According to r²SCAN+rVV10, a surface Ti atom (bonded to 9 Ti, and to 2 C and 2 O of the adsorbate; 0.3 Å above the adsorbate-free surface's top heavy atom) beside reacted Mo(CO)6 (split into C4MoO4 (on Ti), C (on Ti), O (on Ti) and CO (on Ti)) on pristine Ti(0001) (adsorption density 0.84 nm⁻²) (remark: other products may be lower) has a d_min(Ti–Ti) of 2.75 Å, a Ti-Ti bond length (max) of 3.23 Å, a shortest Ti(surface)–C(adsorbate) bond length of 2.04 Å, a longest Ti–C bond length to the adsorbate of 2.05 Å, a shortest Ti(surface)–O(adsorbate) bond length of 2.06 Å and a longest Ti–O bond length to the adsorbate of 2.12 Å.